Computed values

Crystal  Symmetry  System  Functional  Result
2H-AlP  -  (10-10)-oriented surface, against: water  band alignment (HSE06, as a correction to r2SCAN+rVV10)  band-edge margin for hydrogen production at pH 7 with the HSE06 hybrid functional 0.52 eV; HSE06 driving force for water oxidation at pH 7 0.89 eV; HSE06 limiting driving force for water splitting at pH 7 on the most stable surface 0.52 eV
ZnW2O2S5  C2  (100) surface, against: water  band alignment (HSE06, as a correction to r2SCAN+rVV10)  band-edge margin for hydrogen production at pH 7 with the HSE06 hybrid functional -1.29 eV; HSE06 driving force for water oxidation at pH 7 2.26 eV; limiting driving force for water splitting at pH 7 (HSE06) -1.29 eV